Computed values

Q: What does DFT-PBEsol give for magnesium dititanate (MgTi₂O₅) [Cmcm] (on the lattice of MgZr2O5)?
A: The mean distance to the nearest neighbour is 1.977 Å and the mean distance from the Ti site to its 6 nearest neighbours is 2.067 Å.

Task: estimate the DFT-PBEsol result for CdCO3 [R-3c] (on the lattice of MgCO3).
Answer: mean distance to the nearest neighbour 1.435 Å and mean distance from the Cd site to its 6 nearest neighbours 2.112 Å

Q: What does DFT (r2SCAN) give for the La-Ir compound LaIr₃ [R3̄m] (+3% uniaxial strain along [1-100]) (remark: doubtful: the cells may differ in a second way, such as a distortion that only some of them made, so their differences needn't come from the stated change)?
A: The mean distance to the nearest neighbour is 2.749 Å, the shortest distance from Ir to its first shell of neighbours is 2.609 Å, the longest distance from Ir to its first shell of neighbours is 2.817 Å and the mean transverse strain is -1.016 %.

Q: What does DFT-PBE give for thallium lead iodide (TlPbI₃) [Pm3̄m] (on the lattice of CsPbI3)?
A: The mean distance to the nearest neighbour is 3.469 Å and the mean distance from the Tl site to its 12 nearest neighbours is 4.531 Å.

Q: What does DFT-PBEsol give for PbSi₄C₃Ge₂ [P3m1] (remark: doubtful: the k-mesh, or the interpolation on it, may be too coarse)?
A: The mean distance to the nearest neighbour is 2.114 Å and the mean distance from the Pb site to its 10 nearest neighbours is 3.172 Å.

Q: What does DFT-PBE give for TaVN2 [Imm2] (-4.5% uniaxial strain along [010], other dimensions held)?
A: The mean distance to the nearest neighbour is 2.085 Å, the shortest distance from V to its first shell of neighbours is 2.081 Å and the longest distance from V to its first shell of neighbours is 2.180 Å.

Q: What does DFT-PBE give for yttrium scandium indium nitride (Y₂ScInN₄) [R3̄m] (+3% biaxial strain in the (10-10) plane, other dimensions held)?
A: The mean distance to the nearest neighbour is 2.385 Å, the shortest distance from N to its first shell of neighbours is 2.354 Å and the longest distance from N to its first shell of neighbours is 2.477 Å.

Task: estimate the DFT (LDA) result for a two-dimensional crystal of tin monosulfide (SnS) (-1.5% biaxial strain in its plane).
Answer: mean distance to the nearest neighbour 2.542 Å, height between the outermost atoms 3.002 Å, shortest distance from S to its first shell of neighbours 2.542 Å and longest distance from S to its first shell of neighbours 2.773 Å

Q: What does DFT-PBEsol give for silver gold selenide (AgAuSe) [Cmcm] (on the lattice of AgAuS)?
A: The mean distance to the nearest neighbour is 2.485 Å and the mean distance from the Se site to its 4 nearest neighbours is 2.505 Å.

Q: What does DFT-PBE give for CoRh2CuAl8 [Cmmm] (-3% biaxial strain in the (100) plane, other dimensions held)?
A: The mean distance to the nearest neighbour is 2.448 Å, the shortest distance from Al to its first shell of neighbours is 2.417 Å and the longest distance from Al to its first shell of neighbours is 2.935 Å.

Q: What does DFT-PBEsol give for the Pt-Cd compound PtCd₂ [Fm3̄m]?
A: The mean distance to the nearest neighbour is 2.734 Å, the lattice constant a is 6.313 Å and the mean distance from the Cd site to its 4 nearest neighbours is 2.734 Å.

Q: What does DFT-PBE give for Sn4Se3S [Pm-3m] (+3.6% biaxial strain in the (111) plane, other dimensions held)?
A: The mean distance to the nearest neighbour is 3.075 Å, the shortest distance from S to its first shell of neighbours is 3.075 Å and the longest distance from S to its first shell of neighbours is 3.075 Å.

Q: What does DFT-PBEsol give for barium indate (Ba₂In₂O₅) [Ima2] (-2.25% uniaxial strain along [100], other dimensions held)?
A: The mean distance to the nearest neighbour is 2.196 Å, the shortest distance from O to its first shell of neighbours is 2.023 Å and the longest distance from O to its first shell of neighbours is 2.150 Å.

Task: estimate the PBE+D3(BJ) result for WMoS2Se2 [P-6m2] (+2% uniaxial strain along [1-100], other dimensions held).
Answer: mean distance to the nearest neighbour 2.469 Å, shortest distance from S to its first shell of neighbours 2.423 Å and longest distance from S to its first shell of neighbours 2.437 Å

Q: What does DFT-PBEsol give for a two-dimensional crystal of tungsten vanadium telluride (WVTe₄)?
A: The mean distance to the nearest neighbour is 2.670 Å, the height between the outermost atoms is 3.661 Å, the lattice constant a is 3.489 Å, the lattice constant b is 6.059 Å and the mean distance from the V site to its 6 nearest neighbours is 2.669 Å.

Q: What does DFT-PBEsol give for Zn2SSe [Cm] (+1% biaxial strain in the (100) plane, other dimensions held)?
A: The mean distance to the nearest neighbour is 2.364 Å, the shortest distance from Zn to its first shell of neighbours is 2.333 Å and the longest distance from Zn to its first shell of neighbours is 2.459 Å.

Q: What does DFT (r2SCAN) give for potassium tetrachloropalladate(II) (K₂PdCl₄) [P4/mmm] (+1.5% biaxial strain in the (001) plane, other dimensions held)?
A: The mean distance to the nearest neighbour is 2.589 Å, the shortest distance from Pd to its first shell of neighbours is 2.320 Å and the longest distance from Pd to its first shell of neighbours is 2.320 Å.

Q: What does DFT-PBE give for the Ni-Cu-Al compound NiCuAl₂ [P4/mmm] (+4.5% biaxial strain in the (001) plane, other dimensions held)?
A: The mean distance to the nearest neighbour is 2.600 Å, the shortest distance from Al to its first shell of neighbours is 2.579 Å and the longest distance from Al to its first shell of neighbours is 3.108 Å.

Q: What does DFT-PBE give for a two-dimensional crystal of Zr₄SSe₇ (+3% biaxial strain in its plane)?
A: The mean distance to the nearest neighbour is 2.690 Å, the height between the outermost atoms is 3.109 Å, the shortest distance from S to its first shell of neighbours is 2.587 Å and the longest distance from S to its first shell of neighbours is 2.594 Å.

Task: estimate the DFT (r2SCAN) result for sodium barium nitride (NaBa₃N) [P6₃/mmc] (+4.5% shear strain between [0001] and [1-100]).
Answer: mean distance to the nearest neighbour 3.029 Å

Q: What does DFT-PBE give for WMoGeSi₃ [Amm2] (-2.25% uniaxial strain along [001], other dimensions held)?
A: The mean distance to the nearest neighbour is 2.577 Å, the shortest distance from W to its first shell of neighbours is 2.589 Å and the longest distance from W to its first shell of neighbours is 2.655 Å.

Q: What does DFT-PBE give for In₂NSb [P3m1] (on the lattice of In2NAs)?
A: The mean distance to the nearest neighbour is 2.307 Å and the mean distance from the Sb site to its 4 nearest neighbours is 2.711 Å.

Task: estimate the DFT-PBE result for SnSiO₄ [Cmmm] (+1.5% biaxial strain in the (001) plane, other dimensions held).
Answer: mean distance to the nearest neighbour 1.874 Å, shortest distance from Sn to its first shell of neighbours 2.047 Å and longest distance from Sn to its first shell of neighbours 2.144 Å

Task: estimate the r²SCAN+D3(BJ) result for NbMoReWS8 [Pmm2] (+2% biaxial strain in the (010) plane, other dimensions held).
Answer: mean distance to the nearest neighbour 2.415 Å, shortest distance from W to its first shell of neighbours 2.426 Å and longest distance from W to its first shell of neighbours 2.427 Å

Q: What does DFT-PBEsol give for Cd₃BN₃ [P4/mmm] (on the lattice of Mn3BN3)?
A: The mean distance to the nearest neighbour is 1.728 Å and the mean distance from the Cd site to its first shell of neighbours is 2.073 Å.

Task: estimate the DFT-PBE result for SrPSe₃ [P2₁/c] (+1.5% biaxial strain in the (001) plane, other dimensions held).
Answer: mean distance to the nearest neighbour 2.415 Å, shortest distance from Sr to its first shell of neighbours 3.226 Å and longest distance from Sr to its first shell of neighbours 3.400 Å

Task: estimate the PBE+D3(BJ) result for PdS2 [Pbca] (-3% uniaxial strain along [001], other dimensions held) (remark: doubtful: the k-mesh, or the interpolation on it, may be too coarse).
Answer: mean distance to the nearest neighbour 2.166 Å and shortest distance from S to its first shell of neighbours 2.078 Å

Q: What does DFT-PBEsol give for titanium niobium nitride (TiNbN₂) [P4/mmm] (on the lattice of ZrNbN2)?
A: The mean distance to the nearest neighbour is 2.231 Å and the mean distance from the Ti site to its 6 nearest neighbours is 2.233 Å.

Task: estimate the DFT (r2SCAN) result for niobium vanadium nitride (Nb₂VN₃) [P6̄m2] (+3.6% biaxial strain in the (0001) plane, other dimensions held).
Answer: mean distance to the nearest neighbour 2.217 Å, shortest distance from Nb to its first shell of neighbours 2.241 Å and longest distance from Nb to its first shell of neighbours 2.261 Å

Task: estimate the DFT-PBE result for gamma-tellurium dioxide (+1.5% biaxial strain in the (001) plane, other dimensions held).
Answer: mean distance to the nearest neighbour 1.898 Å, shortest distance from O to its first shell of neighbours 1.881 Å and longest distance from O to its first shell of neighbours 2.107 Å

Task: estimate the PBE+D3(BJ) result for Sn₄S₃Se₅ [Cm] (on the lattice of W4S3Se5).
Answer: mean distance to the nearest neighbour 2.504 Å and mean distance from the Sn site to its 6 nearest neighbours 2.823 Å

Task: estimate the DFT-PBEsol result for WPtPd [Imm2] (-3.6% biaxial strain in the (001) plane, other dimensions held).
Answer: mean distance to the nearest neighbour 2.657 Å, shortest distance from W to its first shell of neighbours 2.657 Å and longest distance from W to its first shell of neighbours 2.760 Å